Simulation summary

Formula	System	Functional	Remark	d(C_ads–Cu_surf), shortest [Å]	Elevation of the precursor's Ru above the highest non-hydrogen atom of the undisturbed layer [Å]	net Bader charge of the adsorbed molecule [e]
clean Cu(111)	tricarbonyl(trimethylenemethane)ruthenium adsorbed on a full inhibitor layer of 2,2,6,6-tetramethyl-3,5-heptanedione (enol) (bound by Hthd → C11H19O2* + ½ H2; 1.3 per nm²), lateral cell area: 1.48 nm²	r2SCAN+rVV10	the inhibitors move aside, over an unknown barrier	2.11	-2.8	-0.75